Computed values

HSE06 on r²SCAN geometries predicts that a Ga atom (neighbours O at 1.84, 1.87 and 1.92 Å; nearest metal Ga at 2.98 Å; 1.61 Å from the defect) with the most spin in its sphere at an O vacancy (charge +1; the missing O was bonded to 2 Ga and 1 Zn; nearest metals Ga at 1.6 Å, Zn at 2.0 Å, Ga at 2.5 Å, Ga at 2.8 Å and Ga at 3.2 Å) in gallium zinc oxide (amorphous, 5 Ga per 1 Zn) (remark: not checked against measurements; a learned potential made the glass; this method's Ga and In couplings were 30 to 70% too small in two measured radicals; the isotropic part lacks core polarization; this form is never the stable one in HSE06) has an isotropic ⁶⁹Ga hyperfine coupling of 2982 MHz, a principal ⁶⁹Ga hyperfine value (smallest in size) of 2901 MHz, a principal ⁶⁹Ga hyperfine value (middle in size) of 2903 MHz and a principal ⁶⁹Ga hyperfine value (largest in size) of 3143 MHz.
HSE06 on r²SCAN geometries predicts that a Ga atom (neighbours O at 1.87, 1.87 and 1.90 Å; H at 1.77 Å; nearest metal Zn at 2.90 Å; 1.74 Å from the defect) at an O vacancy holding one H (charge 0; as H on metal; the missing O was bonded to 3 In and 1 Ga; nearest metals Ga at 1.7 Å, In at 2.0 Å, In at 2.3 Å, In at 2.5 Å and Ga at 3.4 Å) in amorphous InGaZnO₄ (remark: not checked against measurements; a learned potential made the glass; this method's Ga and In couplings were 30 to 70% too small in two measured radicals; the isotropic part lacks core polarization; this form is never the stable one in HSE06) has an isotropic ⁶⁹Ga hyperfine coupling of 667 MHz, a principal ⁶⁹Ga hyperfine value (smallest in size) of 621 MHz, a principal ⁶⁹Ga hyperfine value (middle in size) of 625 MHz and a principal ⁶⁹Ga hyperfine value (largest in size) of 755 MHz.
LAK on r²SCAN geometries predicts that a Ga atom (neighbours O at 1.83, 1.86 and 1.88 Å; nearest metal Ga at 3.12 Å; 1.86 Å from the defect) with the most spin in its sphere at an O vacancy (charge +1; the missing O was bonded to 3 Ga; nearest metals Ga at 1.9 Å, Ga at 2.1 Å, Ga at 2.4 Å, Ga at 2.8 Å and Zn at 3.1 Å) in gallium zinc oxide (amorphous, 2 Ga per 1 Zn) (remark: not checked against measurements; a learned potential made the glass; the isotropic part lacks core polarization; this form is never the stable one in HSE06) has an isotropic ⁶⁹Ga hyperfine coupling of 1833 MHz, a principal ⁶⁹Ga hyperfine value (smallest in size) of 1768 MHz, a principal ⁶⁹Ga hyperfine value (middle in size) of 1768 MHz and a principal ⁶⁹Ga hyperfine value (largest in size) of 1964 MHz.
LAK on r²SCAN geometries gives a Ga atom (neighbours O at 1.78, 1.84 and 1.87 Å; nearest metal Zn at 2.71 Å; 1.93 Å from the defect) with the most spin in its sphere at an O vacancy holding two H (charge +1; as H2; the missing O was bonded to 2 Ga and 2 Zn; nearest metals Ga at 1.9 Å, Zn at 2.4 Å, Zn at 3.0 Å, Zn at 3.0 Å and Ga at 3.1 Å) in amorphous Ga-Zn oxide (Ga:Zn = 1:1) (remark: not checked against measurements; a learned potential made the glass; the isotropic part lacks core polarization; this form is never the stable one in HSE06) an isotropic ⁶⁹Ga hyperfine coupling of 1367 MHz, a principal ⁶⁹Ga hyperfine value (smallest in size) of 1305 MHz, a principal ⁶⁹Ga hyperfine value (middle in size) of 1311 MHz and a principal ⁶⁹Ga hyperfine value (largest in size) of 1485 MHz.
HSE06 on r²SCAN geometries gives a Ga atom (neighbours O at 1.83, 1.84, 1.87 and 1.91 Å; nearest metal Ga at 3.07 Å; 4.69 Å from the defect) at an O vacancy (charge +1; the missing O was bonded to 3 Ga; nearest metals Ga at 1.7 Å, Ga at 1.9 Å, Ga at 2.3 Å, In at 3.5 Å and Ga at 3.7 Å) in amorphous In-Ga oxide (In:Ga = 1:5) (remark: not checked against measurements; a learned potential made the glass; this method's Ga and In couplings were 30 to 70% too small in two measured radicals; the isotropic part lacks core polarization; this form is never the stable one in HSE06) an isotropic ⁶⁹Ga hyperfine coupling of 28.8 MHz, a principal ⁶⁹Ga hyperfine value (smallest in size) of 27.3 MHz, a principal ⁶⁹Ga hyperfine value (middle in size) of 27.6 MHz and a principal ⁶⁹Ga hyperfine value (largest in size) of 31.5 MHz.
r2SCAN gives a Ga atom (neighbours O at 1.82, 1.82, 1.86 and 1.90 Å; nearest metal Zn at 2.93 Å; 6.77 Å from the defect) at an O vacancy holding one H (charge 0; as H on metal; the missing O was bonded to 2 In, 1 Ga and 1 Zn; nearest metals In at 1.9 Å, Zn at 2.0 Å, Ga at 2.6 Å, In at 2.6 Å and Zn at 3.0 Å) in amorphous 1:3:6 indium-gallium-zinc oxide (remark: not checked against measurements; a learned potential made the glass; this method's Ga and In couplings were 30 to 70% too small in two measured radicals; the isotropic part lacks core polarization; this form is never the stable one in HSE06) an isotropic ⁶⁹Ga hyperfine coupling of 41.4 MHz, a principal ⁶⁹Ga hyperfine value (smallest in size) of 40.2 MHz, a principal ⁶⁹Ga hyperfine value (middle in size) of 40.2 MHz and a principal ⁶⁹Ga hyperfine value (largest in size) of 43.7 MHz.
LAK on r²SCAN geometries gives a Ga atom (neighbours O at 1.84, 1.86, 1.88 and 1.91 Å; H at 1.91 Å; nearest metal Zn at 2.87 Å; 1.91 Å from the defect) at interstitial H (charge 0; as H on metal; nearest metals Ga at 1.9 Å, In at 2.4 Å, In at 2.5 Å, In at 2.6 Å and Ga at 2.9 Å) in amorphous 3:2:1 indium-gallium-zinc oxide (remark: a learned potential made the glass; the isotropic part lacks core polarization; this form is never the stable one in HSE06) an isotropic ⁶⁹Ga hyperfine coupling of -211 MHz, a principal ⁶⁹Ga hyperfine value (smallest in size) of -193 MHz, a principal ⁶⁹Ga hyperfine value (middle in size) of -218 MHz and a principal ⁶⁹Ga hyperfine value (largest in size) of -221 MHz.
LAK on r²SCAN geometries gives a Ga atom (neighbours O at 1.83, 1.86, 1.88 and 1.90 Å; nearest metal Zn at 2.84 Å; 4.01 Å from the defect) at an O vacancy (charge +1; the missing O was bonded to 3 Ga; nearest metals Ga at 1.6 Å, Ga at 1.8 Å, Ga at 2.4 Å, Ga at 3.6 Å and Ga at 3.7 Å) in amorphous 1:4:1 indium-gallium-zinc oxide (remark: not checked against measurements; a learned potential made the glass; the isotropic part lacks core polarization; this form is never the stable one in HSE06) an isotropic ⁶⁹Ga hyperfine coupling of 59.9 MHz, a principal ⁶⁹Ga hyperfine value (smallest in size) of 55.1 MHz, a principal ⁶⁹Ga hyperfine value (middle in size) of 55.6 MHz and a principal ⁶⁹Ga hyperfine value (largest in size) of 68.9 MHz.
HSE06 on r²SCAN geometries predicts that a Ga atom (neighbours O at 1.82, 1.87, 1.87 and 1.89 Å; nearest metal Ga at 2.82 Å; 2.04 Å from the defect) at an O vacancy (charge +1; the missing O was bonded to 3 Ga; nearest metals Ga at 1.9 Å, Ga at 2.0 Å, Ga at 2.2 Å, Ga at 3.1 Å and Ga at 3.3 Å) in amorphous Ga₂O₃ (remark: not checked against measurements; a learned potential made the glass; this method's Ga and In couplings were 30 to 70% too small in two measured radicals; the isotropic part lacks core polarization; this form is never the stable one in HSE06) has an isotropic ⁶⁹Ga hyperfine coupling of 132 MHz, a principal ⁶⁹Ga hyperfine value (smallest in size) of 123 MHz, a principal ⁶⁹Ga hyperfine value (middle in size) of 124 MHz and a principal ⁶⁹Ga hyperfine value (largest in size) of 150 MHz.
r2SCAN gives a Ga atom (neighbours O at 1.81, 1.86 and 1.87 Å; H at 1.69 Å; nearest metal Ga at 2.84 Å; 1.69 Å from the defect) at an O vacancy holding one H (charge 0; as H on metal; the missing O was bonded to 2 Ga and 1 Zn; nearest metals Ga at 1.7 Å, Ga at 1.8 Å, Zn at 2.0 Å, Ga at 3.5 Å and Zn at 3.6 Å) in amorphous 1:3:2 indium-gallium-zinc oxide (remark: not checked against measurements; a learned potential made the glass; this method's Ga and In couplings were 30 to 70% too small in two measured radicals; the isotropic part lacks core polarization; this form is never the stable one in HSE06) an isotropic ⁶⁹Ga hyperfine coupling of -90.0 MHz, a principal ⁶⁹Ga hyperfine value (smallest in size) of -69.0 MHz, a principal ⁶⁹Ga hyperfine value (middle in size) of -98.0 MHz and a principal ⁶⁹Ga hyperfine value (largest in size) of -104 MHz.
r2SCAN gives a Ga atom (neighbours O at 1.87, 1.88, 1.89, 1.94 and 2.11 Å; nearest metal Ga at 2.92 Å; 3.05 Å from the defect) at interstitial H (charge 0; as H on metal; nearest metals Ga at 1.7 Å, Ga at 2.7 Å, In at 2.9 Å, Ga at 3.0 Å and Ga at 3.1 Å) in amorphous 1:2:1 indium-gallium-zinc oxide (remark: a learned potential made the glass; this method's Ga and In couplings were 30 to 70% too small in two measured radicals; the isotropic part lacks core polarization; this form is never the stable one in HSE06) an isotropic ⁶⁹Ga hyperfine coupling of -8.4 MHz, a principal ⁶⁹Ga hyperfine value (smallest in size) of -7.1 MHz, a principal ⁶⁹Ga hyperfine value (middle in size) of -8.9 MHz and a principal ⁶⁹Ga hyperfine value (largest in size) of -9.3 MHz.